Task: estimate the DFT-r2SCAN result for an O atom (bonded to 3 In; 3.98 Å from the defect) at interstitial H (charge +1; as a hydroxyl; nearest metals In at 2.6 Å, In at 2.6 Å, In at 2.7 Å, In at 3.2 Å and In at 3.5 Å) in amorphous oxide with a metal composition of In:Ga:Zn = 4:1:1 (remark: not checked against measurements; a learned potential made the glass; the structure isn't a minimum in HSE06; without the cell's charged background, about 0.2 eV higher per unit of positive charge; with the core hole its sign may differ).
Answer: initial-state O 1s binding energy relative to the average for oxygen in the defect-free film -0.18 eV and initial-state chemical shift of the O 1s XPS binding energy from the same atom's defect-free value 0.17 eV

Task: estimate the DFT-r2SCAN result for an excess Sn atom in non-crystalline Si3N4 (ensemble mean over amorphous models, lowest-energy site in each) (remark: not checked against measurements; a learned potential made the glass; the guest binds to a flaw of the glass in some cells; a charge between them is left out, as it didn't stay on the guest).
Answer: charge-state transition level (2+/0) referenced to the VBM 1.43 eV

Task: estimate the optB88-vdW//r2SCAN+rVV10 result for HfCl4 adsorbed on Ru(0001), with a quarter layer of O in hcp hollows (2×2) (1.01 nm² cell) (remark: not checked against measurements).
Answer: non-dissociative adsorption energy (negative if bound) -2.34 eV

Q: What does rev-vdW-DF2 give for the reaction CH3NHCH2C* → CH3NHCHC* + H* on Ni(111) (remark: not checked against measurements)?
A: The reaction energy E_rxn, non-interacting separate adsorbates is -0.18 eV.